Calculated properties

Compound  System  Theory  Remark  Result
reaction intermediate of Ni(CH2CHCH2)2 + AlH3 → NiH(CH2CHCH2) + AlH2(CH2CHCH2) (ligand exchange, gas phase)  singlet, with both the old and the new bonds  ωB97X-D3(BJ)  -  Al–C distance (bond formed in the reaction) 2.03 Å; Mayer bond order of the Al–C bond formed in the reaction 0.87
Rh(CO) + NH3 dissociation channel of the isolated Rh(CO)(NH3) molecule  -  PBE0-D3(BJ)//ωB97X-D3(BJ)  not checked against measurements  0 K bond dissociation energy 1.34 eV
Mo65Al35 as a non-crystalline solid  melt-quenched  r2SCAN on PBEsol geometries  a learned potential made the glass  Fermi-level density of states 0.59 states/(eV atom)
GaN (wurtzite), Ca content 8.33% and Zr content 8.33% of cation sites  stress-free, one quasi-random Ga40Ca4Zr4N48 cell, single domain  LDA  not checked against measurements  elastic stiffness C11 298 GPa; elastic stiffness C12 137 GPa; elastic stiffness C13 113 GPa; elastic stiffness C33 297 GPa; elastic stiffness C44 77 GPa
gaseous RhBr2  name: rhodium dibromide  binary-encounter-Bethe (BEB) theory on Hartree-Fock orbitals with an ωB97M-V threshold  not checked against measurements; Hartree-Fock's electronic state may differ from DFT's  70 eV total electron ionisation (EI) cross-section 12.3 Å²; 100 eV total electron ionisation (EI) cross-section 11.7 Å²; 200 eV total electron ionisation (EI) cross-section 9.08 Å²; 500 eV total electron ionisation (EI) cross-section 5.28 Å²; 1000 eV total electron ionisation (EI) cross-section 3.19 Å²
silicon (100) surface in the 2×1 reconstruction with one chlorine atom bonded to each dimer atom  C atom (in C6H10; bonded to 2 C, and to Cl of the surface) of reacted 3-hexyne (turned into C6H10Cl (with Cl from the slab, on Si)), coverage 0.85 per nm²  HSE06 ΔSCF on r2SCAN+rVV10 geometries  not checked against measurements; other products may be lower  core-level C 1s binding-energy shift (relative to C bonded to 2 C in gaseous hexyne) 1.01 eV
gaseous AlMe2(OEt)⁺  doublet, cation of: ethoxodimethylaluminium  ωB97X-D3(BJ)  -  energy of zero-point vibrations 3.830 eV
gas-phase reaction MoOBr3 → MoBr3 + O  -  r2SCAN-D4//PBE0-D3(BJ)  not checked against measurements  BDE_298 617.3 kJ/mol
amorphous Rh65Al35  melt-quenched  r2SCAN on PBEsol geometries  a learned potential made the glass  Fermi-level density of states 0.77 states/(eV atom)
clean tungsten (110) surface  reaction Ru(EtCp)2 → Ru(EtCp)* + EtCp* (Ru(EtCp)2 = bis(ethylcyclopentadienyl)ruthenium) at a full inhibitor layer of butanal (bound by butanal → C4H7O* + ½ H2; 4.0 per nm²), 1.48 nm² cell, gas at 10 Pa  transition-state theory on r2SCAN+rVV10  not checked against measurements; from a constrained structure, not a true saddle; the final products' energy is unknown; the inhibitors move aside, over an unknown barrier; with estimated vibrations  log10 of the site-normalised net rate (s⁻¹) at 150 °C, parallel reactions not considered -59.6; log10 of the site-normalised net rate (s⁻¹) at 250 °C, parallel reactions not considered -48.6; log10 of the site-normalised net rate (s⁻¹) at 350 °C, parallel reactions not considered -41.0
H-atom loss on electron ionization of gaseous H2S (products: SH⁺ + H + 2 e⁻)  -  PBE0-D3(BJ)//ωB97X-D3(BJ)  not checked against measurements  0 K thermochemical limit for the reaction 14.11 eV
amorphous In-Ga-Zn-O (In:Ga:Zn = 1:3:2)  Zn atom (with a share of the trapped electrons; neighbours O at 1.98, 2.02 and 2.10 Å; nearest metal Ga at 2.47 Å; 1.61 Å from the defect) at an O vacancy holding one H (charge -1; as H on metal; the missing O was bonded to 1 Ga and 3 Zn; nearest metals Ga at 1.6 Å, Zn at 1.6 Å, Ga at 2.0 Å, Ga at 3.2 Å and Ga at 3.3 Å)  LAK on r2SCAN geometries  such values missed their lab check; a learned potential made the glass; it may ionize in a larger cell; metals trap two of the electrons, and in HSE06 such forms are almost never as stable as charge +1  C_Q(⁶⁷Zn) 26.0 MHz; EFG asymmetry parameter η 0.23
Se-doped InAs (F-43m, 6.25% of As sites substituted, 1.1×10²¹ cm⁻³)  periodic array of neutral dopants, at the undoped r2SCAN+rVV10 lattice, no spin-orbit coupling  LAK on r2SCAN geometries  the same calculation in HSE06 missed its lab check  Burstein–Moss shift of the undoped host at the same electron concentration in the rigid-band approximation 1.425 eV; rigid-band conductivity effective mass of the pure host at the same free-electron density 0.270 m₀; unscreened Drude plasma frequency of the pure host with equivalent rigid-band electron doping 2.38 eV
indium gallium oxide (amorphous, 3 In per 1 Ga)  O atom (bonded to 2 In and 1 Ga; 3.73 Å from the defect) at an O vacancy (charge 0; the missing O was bonded to 1 In and 2 Ga; nearest metals Ga at 2.0 Å, In at 2.0 Å, Ga at 2.7 Å, Ga at 3.2 Å and In at 3.5 Å)  HSE06 on r2SCAN geometries  such values missed their lab check; a learned potential made the glass  ¹⁷O quadrupole coupling constant (C_Q) 4.73 MHz
reaction Ru(Me-amd)2* + H* → Ru(Me-amd)* + HMe-amd* on Al-terminated RuAl(100)  HMe-amd: N,N'-dimethylacetamidine, Me-amd: N,N'-dimethylacetamidinate  r2SCAN+rVV10//rev-vdW-DF2  the same calculation in rev-vdW-DF2 missed its lab check; only an estimate, as no saddle converged  activation barrier from reactants adsorbed at infinite separation 2.06 eV
V_O defect in amorphous In-Ga-Zn oxide, In/Ga/Zn = 1/4/1  mean over sites  HSE06  a learned potential made the glass; not checked against measurements; the RPA puts such levels lower in energy; some of its traps are shallow in r2SCAN, and may ionise in a larger cell  Ec − ε(2+/0) 0.19 eV; trap depth below EC of the (+2/0) level, after any downhill migration hop in each charge state 0.13 eV; +2/0 charge transition level below the conduction-band edge, without any site change between charge states 0.34 eV